Calculated properties

When one impact of a neutral 25 eV Ar atom on amorphous SiO2 with 4.1 Si-CH3 per nm² (incident along the normal, on a line that passes 0.98 Å from H 1.2 Å above the top and 1.54 Å from H 1.4 Å above the top, slab at 0 K, depths below the host's highest atom, negative above it) is calculated with r²SCAN molecular dynamics (remark: one trajectory, not a mean; a learned potential made the glass), the depth z of the projectile 45.2 fs into the simulation is -0.14 angstrom, the depth z of the projectile 47.5 fs into the simulation is -0.01 angstrom, the depth z of the projectile 124 fs into the simulation is 2.49 angstrom, the depth z of the projectile 255.5 fs into the simulation is 3.08 angstrom, the depth z of the projectile 389.3 fs into the simulation is 0.08 angstrom and the depth z of the projectile 567.9 fs into the simulation is -2.96 angstrom.
We ran r²SCAN molecular dynamics on one impact of a neutral 50 eV Ar atom on Si(111)–CH₃ (θi = 0°, aimed at a spot 0.1 Å from the highest-lying Si atom, trajectory line 0.96 Å from H lying 2.3 Å above the top and 0.99 Å from H lying 2.3 Å above the top, T = 0 K, depth counted down from the host's highest atom, negative above it) (remark: one trajectory, not a mean) and found that its depth z of the projectile 28 fs into the simulation is -2.09 angstrom, its depth z of the projectile 40.7 fs into the simulation is -1.55 angstrom, its depth z of the projectile 73.4 fs into the simulation is -0.51 angstrom, its depth z of the projectile 143.6 fs into the simulation is 0.48 angstrom, its depth z of the projectile 224.1 fs into the simulation is 0.60 angstrom and its depth z of the projectile 304.7 fs into the simulation is -0.19 angstrom.
When one impact of a neutral 15 eV Ar atom on Mo(110)(2×1)-O at half-monolayer coverage, threefold-hollow sites (incident along the normal, on a line that passes 0.97 Å from Mo 0.1 Å below the top and 1.70 Å from Mo at the top, slab at 0 K, depths below the host's highest atom, negative above it) is calculated with r²SCAN molecular dynamics (remark: one trajectory, not a mean), the depth z of the projectile 1.3 fs into the simulation is -4.01 angstrom, the depth z of the projectile 8.9 fs into the simulation is -3.36 angstrom, the depth z of the projectile 16.6 fs into the simulation is -2.71 angstrom, the depth z of the projectile 24.4 fs into the simulation is -2.06 angstrom, the depth z of the projectile 33 fs into the simulation is -1.43 angstrom and the depth z of the projectile 37.4 fs into the simulation is -1.22 angstrom.